Compound, Symmetry, Case, Functional, Remark, Result
InGaZnO4 (IGZO), "P2/m, no. 10", "interstitial O (O(i)), ordered-cation model, N↑ − N↓ equivalent to 1 μB at q = -1 and 0 μB at q = -2", HISS, one charge is never the lowest (negative U), offset ΔQ of the potential energy curve minima for charge states -1 and -2 5.01 amu^½ Å; maximum ionic displacement between the -1 and -2 charge states 0.58 angstrom
beta-silicon nitride, -, "Sb dopant on a N site (SbN), on N bonded to 3 Si at 1.74 Å on average, magnetization 0 μB per cell at charge 0 and 1 μB per cell at charge -1", hybrid DFT (HSE06), it has rearranged away from the named sites; one charge is never the lowest (negative U), offset ΔQ of the potential energy curve minima for charge states 0 and -1 2.46 amu^½ Å; maximum ionic displacement between the 0 and -1 charge states 0.27 angstrom
monoclinic hafnium oxide, "P21/c, no. 14", "Se dopant on an O site (SeO), on O bonded to 4 Hf at 2.20 Å on average, magnetization 1 μB per cell at charge +5 and 0 μB per cell at charge +4", hybrid DFT (HSE06), it has rearranged away from the named sites; one charge is never the lowest (negative U); an unsure charge correction, offset ΔQ of the potential energy curve minima for charge states +5 and +4 2.62 amu^½ Å; maximum ionic displacement between the +5 and +4 charge states 0.12 angstrom
diamond cubic silicon, -, "pair made of substitutional Au and substitutional Te (AuSi–TeSi), net spin moment: 2 μB for charge +1, 1 μB for charge 0", DFT (r2SCAN), the spin is unsure, offset ΔQ of the potential energy curve minima for charge states +1 and 0 2.37 amu^½ Å; maximum ionic displacement between the +1 and 0 charge states 0.12 angstrom